Calculations on Nb₃Al₈ (space group C2/m) with PBE yield an a-axis length of 9.517 Å, a cell parameter along the b axis of 3.829 Å, a cell parameter along the c axis of 10.04 Å, a crystal density of 4.608 g cm⁻³, a nearest-neighbor distance averaged over all atoms of 2.723 Å and an angle between the a and c axes of the conventional cell of 102.9 degrees. Calculations on the CdZnSSe (112̄0) surface (space group R3m) (6.0-Å-thick slab) with Stillinger-Weber (force field) yield a γ_surf of 0.9 J/m^2. With PBEsol, we obtain for TiNbO4 (space group I-4m2) a density of states within about 0.2 eV of the Fermi energy of 0.572 states/eV per atom, an electron spin polarization in an energy window around EF of 56.77 % and a maximum spin magnetic moment on a single atom of 0.302 μ_B. Calculations on the ZrCu₂Cd (110) surface (space group Fm3̄m) (4.5-Å-thick slab) with PBE yield a work function Φ of 4.2 eV.